With r²SCAN+D3(BJ), we obtain for KRb₂Ag₃Sb₂ (R3̄m, #166) an alloy formation enthalpy from the R3̄m parent compounds K₃Ag₃Sb₂ and Rb₃Ag₃Sb₂ of 20.78 meV/atom. Calculations on RbK₂Ag₃Sb₂ (R3̄m, #166) with DFT-HSE06 (remark: doubtful: it includes the strain energy of another functional's geometry) yield an alloy formation enthalpy from the R3̄m parent compounds K₃Ag₃Sb₂ and Rb₃Ag₃Sb₂ of -11.49 meV/atom.